First-principles data

compound  symmetry  method  remark  result
Cu₄Al₃ intermetallic  R3̄  PBEsol  -  B0 138 GPa
Sn₄GeTe₅  I4  WC  doubtful: it includes the strain energy of another functional's geometry  formation energy per atom -0.23 eV/atom
WMo8Pt3  P2/m  PBEsol  -  average DOS within approximately ±0.4 eV of the Fermi level 0.833 states/eV per atom
Be2Zn5Hg3Te10  Pm  PBEsol  -  strong-absorption edge at α = 10 × 10⁴ cm⁻¹ 1.928 eV; reflectance R at λ = 589 nm 37.85 %; RI at 589 nm 4.023; k (589 nm) 0.813; RI at 193 nm 1.218; k (193 nm) 2.370